At the DFT-r2SCAN level, the (010) surface of BiSb3Te6 in P21/m (4.3 Å film) (remark: doubtful: it includes the strain energy of another functional's geometry) shows a surface energy of 0.15 J/m². According to SevenNet-l3i5 (machine-learned potential), TiV2Si6 in C222 (remark: without LO-TO splitting) has a maximum zone-center phonon frequency (no LO-TO splitting) of 404 cm-1.